Calculated properties

| compound | space group | theory | conduction-band effective mass [m_e] |
|---|---|---|---|
| BiMnO(PO4) | P-1 | r2SCAN+U | 1.50 |
| Au2CdAt4 | I-42m | r2SCAN+rVV10 | 0.07 |
| CsPbRhF<sub>6</sub> | Imma | r2SCAN meta-GGA | 2.30 |
| Mn<sub>3</sub>CrO<sub>8</sub> | R-3m | r2SCAN+U+rVV10 | 4.20 |
| vonsenite (Fe<sub>3</sub>O<sub>2</sub>(BO<sub>3</sub>)) | - | r2SCAN+U | 49.00 |
| Tl<sub>3</sub>ZnBr<sub>5</sub> | I4/mcm | r2SCAN+rVV10 | 0.86 |
| AcScO<sub>3</sub> | Imma | r2SCAN meta-GGA | 0.97 |
| AgClF | C2/c | r2SCAN meta-GGA | 0.50 |
| Rb<sub>4</sub>Cu<sub>2</sub>BiSb | Amm2 | r2SCAN+rVV10 | 0.29 |
| Li<sub>2</sub>ZnAt<sub>4</sub> | I-42m | r2SCAN+rVV10 | 0.27 |
| RbK2MoO4 | Fmm2 | r2SCAN+U | 3.50 |
| PoS<sub>2</sub> | C2/m | r2SCAN+rVV10 | 0.52 |
| RbLiPbS2 | C2/m | r2SCAN+rVV10 | 0.39 |
| KNa<sub>2</sub>AuO<sub>2</sub> | Pnnm | r2SCAN meta-GGA | 1.50 |
| Ba<sub>2</sub>AlNbO<sub>6</sub> (barium aluminum niobate) | R-3m | r2SCAN meta-GGA | 1.20 |
| NiGeIrO<sub>6</sub> | P-31c | r2SCAN+U | 2.00 |